Cd2OS [Cmc21]; DFT (r2SCAN); ε_∞ 6.38; ionic part of the relative permittivity 7.11; index of refraction 2.53; birefringence Δn 0.103; below-gap reflectance 0.187; electronic dipole polarizability 11.6 Å³ per formula unit